First-principles data

harmonic transition-state theory on rev-vdW-DF2 run on cyclo[CH(SiCl3)CHCHCHCH]* → cyclo[CH(SiCl2)CHCHCHCH]* + Cl* on Si-terminated PtSi(011) (b < a < c) (remark: this method missed its lab check on barriers) finished: log10 k_fwd (s⁻¹) at 200 °C = 1.8, log10 k_fwd (s⁻¹) at 300 °C = 3.8, log10 k_fwd (s⁻¹) at 400 °C = 5.2, log10 kb (s⁻¹ per site, unit coverages) at 300 °C = -4.8, log10 of the probability of reaction per surface impingement from the gas at 300 °C = 0.0
PBEsol run on anatase TiO2 co-doped with 2 Ga substituting for Ti and 2 interstitial H per 8 formula units, lowest arrangement found, stress-free, space group P21, the ideal anatase cell's axes a ≤ b, single domain at 0 K and fixed strain (remark: the same calculation in r2SCAN+rVV10 missed its lab check) finished: effective k value along b over ±1 MV/cm = 44.8, induced dipole moment per unit volume along b at 1 MV/cm (dielectrically stiffer sense) = 3.82 μC/cm², energy-storage density W at E = 1 MV/cm (E ∥ b, stiffer polarity) = 1.88 J/cm³, ΔPb from 0 to 1 MV/cm (E ∥ b, softer sense) = 3.94 μC/cm², stored energy density U under an electric field of 1 MV/cm in the more polarizable sense along b = 1.96 J/cm³
ωB97M-V/SMD//B3LYP-D4 run on hydrolysis of the Ge–Si bond in the SiGe cluster model GeF3-SiH3 by H2O in aqueous solution, 3 further explicit waters, in pure water, associative path (remark: this method missed its lab check; ωB97M-V's barriers for Ge and SiGe are far above those from measured etch rates) finished: gas-phase electronic energy component of the Gibbs free energy of activation at 25 °C = 185.6 kJ/mol, continuum solvation term of the activation Gibbs energy ΔG‡ at 25 °C = -35.9 kJ/mol, ZPE correction to the activation free energy at 25 °C = -5.6 kJ/mol, thermal enthalpy term in the activation free energy at 25 °C = -1.0 kJ/mol, −TΔS‡ at 25 °C = 47.4 kJ/mol
HSE06 run on oxygen vacancy with incorporated hydrogen near the interface of amorphous SiO2 on amorphous InGaZnO4, model 2, 3.2 Å into the amorphous InGaZnO4 from interface 1 (remark: one site in one model; includes a wider rearrangement of the stack; not checked against measurements) finished: binding energy of H relative to a free H atom (positive if bound), charge state +1 before and after binding = 4.05 eV
binary-encounter-Bethe (BEB) theory on Hartree-Fock orbitals with an ωB97M-V threshold run on gaseous LaCl2(NEtMe), name: dichloro(ethylmethylamido)lanthanum (remark: not checked against measurements; Hartree-Fock's electronic state may differ from DFT's) finished: total electron-impact ionization cross section at 10 eV = 0.330 Å², total electron-impact ionization cross section at 12 eV = 0.874 Å², total electron-impact ionization cross section at 15 eV = 3.53 Å², total electron-impact ionization cross section at 20 eV = 8.37 Å², total electron-impact ionization cross section at 30 eV = 14.9 Å², total electron-impact ionization cross section at 50 eV = 20.5 Å²
ωB97M-V/SMD//B3LYP-D4 with no outer waters run on [RuF2(H2O)4]+ (solvent: water), octahedral, doublet finished: intrinsic atomic orbital (IAO) charge of the Ru atom = 1.47 e, mean IAO charge of the coordinated fluorine atoms = -0.65 e, ⟨q_IAO⟩ of the H₂O ligands = 0.20 e, partial charge on the most positive H atom from intrinsic atomic orbital analysis = 0.449 e, atomic spin population of ruthenium = 0.89
r2SCAN ΔSCF on r2SCAN+rVV10 geometries run on a-Si3N4 with 4.3 NH2/nm² and 4.3 NH/nm², O atom (bonded to O, and to N of the surface) of intact adsorbed O3, coverage 0.86 per nm² (remark: its lab check passed, but had no case like this; one small patch, and a learned potential made the glass; the surface is metastable, as it has a lower form; at best metastable, as a reacted form is lower; less sure, as electrons probably drifted into a level that the hole pulls down) finished: O 1s BE (vs. E_vac of the adsorbate-free surface, one-point calibration to experiment) = 537.30 eV
r2SCAN+rVV10//rev-vdW-DF2 run on *MoCl2 + *H → *MoCl + *HCl on MoSi2(10-11) (hexagonal, Si-terminated) (remark: this method puts whole depositions too far uphill; a bond is so stretched that an adsorbate may be little more than its pieces) finished: reaction energy relative to isolated adsorbed species, without coadsorbate interactions = 1.40 eV